Computed values

the Sc$_{5}$InN$_{6}$(100) surface (C2/m, no. 12) (film thickness 9.5 Å) was studied in PBE (remark: doubtful: it includes the strain energy of another functional's geometry), where its surface energy σ equals 2.58 J m⁻².
Within r²SCAN, the (10$\bar{1}$0) facet of potassium fluorotitanate (K$_{2}$TiF$_{6}$) (P$\bar{3}$m1, no. 164) (film thickness 9.9 Å) is found to have a surface energy σ of 0.25 J m⁻².
Within r²SCAN, the epsilon-titanium hydride(101) surface (I4/mmm, no. 139) (film thickness 12.7 Å) (remark: doubtful: it includes the strain energy of another functional's geometry) is found to have a surface energy σ of 1.36 J m⁻².
the ordered Ga$_{0.5}$Al$_{0.5}$N(11$\bar{2}$0) surface (P3m1, no. 156) (film thickness 9.5 Å) was studied in r2SCAN+rVV10 (remark: doubtful: it includes the strain energy of another functional's geometry), where its surface energy σ equals 2.37 J m⁻².
the PdNiGe$_{2}$(100) surface (Pmn2$_{1}$, no. 31) (film thickness 5.3 Å) was studied in PBEsol, where its surface energy σ equals 1.42 J m⁻².
The (110) surface of B2 MgSc (Pm-3m) (12.6 Å film) was studied in WC (remark: doubtful: it includes the strain energy of another functional's geometry), where its surface energy σ equals 1.15 J m⁻².
Within r²SCAN, the (100) surface of NbO2 (C2/m) (18.4 Å film) is found to have a surface energy σ of 1.51 J m⁻².
The (11-20) surface of In2NP (P3m1) (7.6 Å film) was studied in PBE, where its surface energy σ equals 0.43 J m⁻².
The (100) surface of LiInO2 (I41/amd) (8.7 Å film) was studied in MACE-MPA-0 (machine-learned potential), where its surface energy σ equals 0.70 J m⁻².
Within SCAN, the (001) facet of strontium disilicide (SrSi$_{2}$) (P4$_{3}$32, no. 212) (film thickness 6.6 Å) (remark: doubtful: it includes the strain energy of another functional's geometry) is found to have a surface energy σ of 0.94 J m⁻².
Within PBEsol, the WC-type molybdenum phosphide(11$\bar{2}$0) surface (film thickness 8.0 Å) is found to have a surface energy σ of 2.74 J m⁻².
the NbCoPb(110) surface (F$\bar{4}$3m, no. 216) (film thickness 4.2 Å) was studied in PBEsol, where its surface energy σ equals 1.77 J m⁻².
Within r²SCAN, the ordered Sc$_{0.75}$Al$_{0.25}$N(11$\bar{2}$0) surface (R$\bar{3}$m, no. 166) (film thickness 4.7 Å) is found to have a surface energy σ of 3.17 J m⁻².
The (111) surface of AuSn2 (Fm-3m) (15.3 Å film) was studied in PET-OMat-S (machine-learned potential), where its surface energy σ equals 0.30 J m⁻².
The (100) facet of silver copper sulfide (AgCuS) (Cmcm, no. 63) (film thickness 7.8 Å) was studied in r²SCAN (remark: doubtful: it includes the strain energy of another functional's geometry), where its surface energy σ equals 0.31 J m⁻².
the LaRu$_{2}$Si$_{2}$(101) surface (I4/mmm, no. 139) (film thickness 3.9 Å) was studied in PBE, where its surface energy σ equals 1.87 J m⁻².